| crystal | method | remark | adatom binding energy relative to the free atom (negative = bound) [eV] |
|---|---|---|---|
| Pb/Ni(111) (single adatom) | RPBE | the same calculation in r2SCAN+rVV10 missed its lab check on metal adatoms | -3.418 |
| isolated Cu adatom on one Co layer pseudomorphic with Rh(111) | r2SCAN+rVV10 | this method missed its lab check on metal adatoms; a lower site may have been missed; the added element's arrangement is assumed | -3.444 |
| single adatom of Mo on Al(111) with one quarter of its top-layer sites taken by Ti | DFT-PBEsol | the same calculation in r2SCAN+rVV10 missed its lab check on metal adatoms; the added element's arrangement is assumed | -3.846 |
| Zr/anatase TiO$_2$(101) (single adatom, bare surface) | rev-vdW-DF2 | the same calculation in r2SCAN+rVV10 missed its lab check on metal adatoms; the adatom is metastable, as it's lower once it enters or rearranges the surface | -6.617 |